Computed values

monoclinic Rb2Ti2Se5 (C2/c, #15); r2SCAN+rVV10; volume 28.4 Å³/atom
triclinic FeZrF6 (P-1, #2); r2SCAN+U; elastic constant (C11) 26.2 GPa; elastic constant (C12) -14.8 GPa; elastic constant (C13) 11.1 GPa; elastic constant (C22) 26.4 GPa; elastic constant (C23) 8.8 GPa; elastic constant (C33) 44.9 GPa
trigonal CsSrIrH6 (P312, #149); r2SCAN shifted to the HSE06 gap; refractive index at long wavelengths 1.78; electronic permittivity 3.16; refractive index at 589 nm 1.82; birefringence at long wavelengths 0.020; birefringence at 589 nm 0.018; Abbe number 25
tetragonal BaPd4In4 (I4/m, #87); DFT-r2SCAN; states at the Fermi level per eV per atom of its element (Ba 5d) 0.31; states at the Fermi level per eV per atom of its element (Pd 4d) 0.17; states at the Fermi level per eV per atom of its element (In 5s) 0.093; states at the Fermi level per eV per atom of its element (In 5p) 0.48